{"formula": "Si2GeN4", "sg": "P21/m", "case": "C incorporated on the N sublattice (site 4 of 4), 1 in every 16 substituted", "xc": "LDA", "substitution energy E_sub [eV]": 3.94}
{"formula": "Ge4S2SeTe", "sg": "Cm", "xc": "rev-vdW-DF2", "average interlayer spacing [angstrom]": 10.93}
{"formula": "MgLi2", "sg": "Cmcm", "case": "neutral Mg vacancy, 36-atom host supercell", "xc": "GGA-PBE", "density of states within about 0.4 eV of the Fermi energy [states/eV per atom]": 0.487}
{"formula": "WGeSi(010) surface", "sg": "Cmmm", "case": "16.2 Å thin film", "xc": "GGA-PBE", "specific surface energy [J m⁻²]": 1.74}
{"formula": "Ca2BaSb2(11-20) surface", "sg": "P-3m1", "case": "5.1 Å thin film", "xc": "GGA-PBEsol", "electron affinity (EA) [eV]": 1.56}
{"formula": "NiCo", "sg": "R-3m", "case": "neutral antisite Co on the Ni sublattice, 32-atom supercell, Ni-rich conditions", "xc": "LDA", "remark": "doubtful: it includes the strain energy of another functional's geometry", "defect formation enthalpy ΔH_f [eV]": -0.09}
{"formula": "C15 CaAl2", "sg": "Fd-3m", "case": "Zn substituting for Al, 1 in 16", "xc": "GGA-PBE", "substitution energy E_sub [eV]": 0.21}
{"formula": "2H-MoS2", "case": "Bi incorporated on the S sublattice, doped at 1 in 16, biaxially strained by +3.6% in the (0001) plane", "xc": "GGA-PBEsol", "remark": "doubtful: the moment doesn't fit the electron count, so bands are partly filled on this k-mesh", "net spin magnetisation per cell [Bohr magnetons]": 0.812, "maximum spin magnetic moment on a single atom [Bohr magnetons]": 0.207}
{"formula": "Pd3Pt2(110) surface", "sg": "Immm", "case": "9.1 Å thin film", "xc": "LDA (VWN)", "remark": "doubtful: it includes the strain energy of another functional's geometry", "specific surface energy [J m⁻²]": 2.01}
{"formula": "WC-type MoN", "sg": "P-6m2", "xc": "r²SCAN", "density of states within about 0.2 eV of the Fermi energy [states/eV per atom]": 0.515, "Fermi-surface average of v_F [10⁵ m/s]": 6.631}
{"formula": "TaS2", "case": "sheet", "xc": "GGA-PBEsol", "remark": "doubtful", "density of states within about 0.4 eV of the Fermi energy [states/eV per atom]": 0.616}
{"formula": "YNaO2(11-20) surface", "sg": "R-3m", "case": "6.8 Å thin film", "xc": "GGA-PBE", "average distance from each atom to its closest neighbor [angstrom]": 2.196, "film thickness (nucleus to nucleus) [angstrom]": 4.826, "shortest interatomic contact [angstrom]": 2.133}